Calculated properties

| Crystal | System | Functional | Remark | Ga 2p core-level shift (CLS) from the mean Ga binding energy in the pristine film [eV] |
|---|---|---|---|---|
| amorphous InGaZnO4 cooled from the melt at 3 K/ps | Ga atom (neighbours O at 1.82, 1.85 and 1.85 Å; H at 1.66 Å; nearest metal Zn at 3.02 Å; 1.66 Å from the defect) at an O vacancy holding two H (charge +2; as one H on metal and a hydroxyl; the missing O was bonded to 1 In, 1 Ga and 1 Zn; nearest metals In at 2.0 Å, Ga at 2.0 Å, Zn at 2.5 Å, Zn at 2.9 Å and Ga at 2.9 Å) | LAK ΔSCF on r2SCAN geometries | not checked against measurements; a learned potential made the glass; without the cell's charged background, about 0.2 eV higher per unit of positive charge | 0.38 |